Calculated properties

OH-terminated amorphous SiO$_2$ (4.1 OH nm⁻²), reaction AcOH → OAc* + H* (by O-H scission, opening one of the surface's Si-O bonds; AcOH = acetic acid), supercell area 1.45 nm², p$_{gas}$ = 10 Pa
functional: transition-state theory on HSE06-D3(BJ)//r²SCAN+rVV10
remark: r2SCAN+rVV10 missed its lab check on sticking probabilities; a lower path may exist; one patch of a glass that a learned potential made; the slab has a lower form; with estimated vibrations
log10 of the rate constant from the adsorbed state in s⁻¹ at 250 °C: -2.6